Computed values

compound & case & functional & nearest-neighbour N–Si distance, charge state +1 [Å] & nearest-neighbour N–Si distance, charge state 0 [Å] & nearest-neighbour N–Si distance, charge state -1 [Å] \\
\hline
zinc-blende Ge$_{0.5}$Si$_{0.5}$ & interstitial N & DD-RSH-CAM & 1.73 & 1.71 & 1.69 \\